First-principles data

compound & space group & case & method & remark & result \\
\hline
ScTiNi & Pnma & (001) surface, 3.7 Å film & r2SCAN & - & calculated band gap 0.00 eV \\
F$_{3}$InTl & I4/mmm & (100) surface plane, 4.3 Å film & HSE06 & - & ionization potential 6.98 eV \\
CV$_{3}$Zr$_{3}$ & Fd$\bar{3}$m & substitutional Ti on the vanadium site (site 1 of 2), 1 in 12 & r2SCAN & - & density of states within about 0.4 eV of the Fermi level 1.268 states/eV per atom \\
Ni$_{8}$PtV$_{2}$ & C2/m & - & SevenNet-l3i5 (machine-learned potential) & - & shear modulus (Hill average) 65.13 GPa; Young's modulus (Hill average) 178.3 GPa; Poisson's ratio (Hill average) 0.368; longitudinal speed of sound in a polycrystal 5.571 km/s; transverse speed of sound in a polycrystal 2.542 km/s; elastic Debye temperature 378.2 K \\
Hg$_{2}$S$_{3}$Zn & Cmc2$_{1}$ & (010) surface plane, 3.5 Å film & HSEsol & - & electron affinity 3.89 eV \\
Cl$_{4}$ORe & I4 & - & LDA & - & calculated gap between filled and empty levels 0.000 eV \\
Co$_{3}$Ti$_{4}$W & P4/mmm & (110) surface plane, 4.3 Å film & EAM (force field) & - & surface energy 1.76 J/m2 \\
Ir$_{2}$Ti & Cmmm & (100) surface plane, 3.8 Å film & LDA & - & density of states within about 0.2 eV of the Fermi level 1.388 states/eV per atom \\
LaRhSi$_{2}$ & C2/c & substitutional Ba on the La site, 1 in 8 & vdW-DF2 & - & density of states within about 0.4 eV of the Fermi level 0.557 states/eV per atom \\
CdMg$_{2}$Se$_{4}$Zn & Cm & - & r2SCAN & - & volume 26.0 Å³/atom \\
Ag$_{4}$Al$_{3}$ & R$\bar{3}$m & (11$\bar{2}$0) surface plane, 7.2 Å film & r2SCAN+rVV10 & - & work function 4.18 eV \\
C$_{2}$Mo$_{2}$V & R$\bar{3}$m & (11$\bar{2}$0) surface plane, 7.4 Å film & r2SCAN & - & density of states within about 0.2 eV of the Fermi level 0.684 states/eV per atom \\
AuBaMg & P$\bar{6}$2m & - & PBEsol & - & lowest optical phonon at the zone centre (negative if imaginary) 26.95 cm⁻¹ \\
I$_{10}$RuY$_{6}$ & P$\bar{1}$ & neutral Ar interstitial, 34-atom cell, from the pure elements & r2SCAN & - & formation energy 1.02 eV \\
As$_{4}$Ga$_{4}$InSb & Cm & - & PBEsol & - & formation energy -0.24 eV/atom \\
Ag$_{2}$BiK$_{4}$Sb & Amm2 & - & PBEsol & - & bulk modulus 18 GPa \\
C$_{8}$Ta$_{5}$Zr$_{3}$ & Cm & neutral Ta-site vacancy (site 4 of 5), 48-atom cell, from the pure elements & r2SCAN+D3(BJ)-ATM+SOC & doubtful: it includes the strain energy of another functional's geometry & formation energy 5.91 eV \\
B20 iron monosilicide & - & - & PBEsol+DMFT & - & largest lasting moment of a d shell in the paramagnet 0.268 μB; largest instantaneous moment of a d shell 1.600 μB \\
AlCoFe$_{2}$ & F$\bar{4}$3m & (110) surface plane, 4.0 Å film & EAM (force field) & - & surface energy 1.57 J/m2 \\
Al$_{2}$C$_{2}$La & P$\bar{3}$m1 & neutral C interstitial, 30-atom cell, from the pure elements & PET-OMat-S (machine-learned potential) & - & formation energy 2.29 eV \\
Pt$_{3}$Rh$_{2}$ & I4/mmm & - & PBEsol & - & bulk modulus 292 GPa \\
Au$_{2}$Mg$_{3}$Y$_{2}$ & Cmmm & - & PET-OMat-S (machine-learned potential) & - & bulk modulus 51 GPa \\
CaN$_{2}$Ti & Pmmn & (100) surface plane, 9.0 Å film & PET-OMAD-S (machine-learned potential) & - & surface energy 1.29 J/m2 \\
HgMg$_{2}$Se$_{5}$Zn$_{2}$ & R3m & (11$\bar{2}$0) surface plane, 4.1 Å film & HSE03 & - & electron affinity 3.42 eV \\